Neutral O in an interstitial position in Ga2AlP2As [Pmm2, No. 25] (24-atom cell, chemical potentials of the pure elements) was studied in r2SCAN, where its defect formation energy equals -1.3 eV.

Within AM05, a neutral Hf-on-Ta antisite in HfTa2Nb3N6 [P-6m2] (48-atom cell, from the pure elements) (remark: doubtful: it includes the strain energy of another functional's geometry) is found to have a defect formation energy of -1.1 eV.

Within PBEsol, neutral W on the Ta site in TaWGeSi3 [P4mm, No. 99] (24-atom cell, chemical potentials of the pure elements) is found to have a defect formation energy of 0.3 eV.

A neutral Al self-interstitial in MgAl4O7 [C2/c, No. 15] (48-atom cell, chemical potentials of the pure elements) was studied in r²SCAN+D3(BJ)-ATM (remark: doubtful: it includes the strain energy of another functional's geometry), where its defect formation energy equals 4.9 eV.

Neutral Si on the Ge site (site 1 of 3) in ordered Ge0.625Si0.375 [P-4m2, No. 115] (32-atom host supercell, Ge-rich regime) was studied in PET-OMAD-S (machine-learned potential), where its defect formation energy equals 0.0 eV.

A neutral O interstitial in GeO2 [Pna21] (24-atom cell, O-rich) was studied in MACE-MPA-0 (machine-learned potential), where its defect formation energy equals 1.6 eV.

A neutral P vacancy (site 2 of 4) in InAl4P4As [Imm2] (30-atom cell, from the pure elements) was studied in PBEsol, where its defect formation energy equals 4.1 eV.

A neutral Ti monovacancy in O3-NaTiS2 (28-atom cell, chemical potentials of the pure elements) was studied in r2SCAN, where its defect formation energy equals 2.9 eV.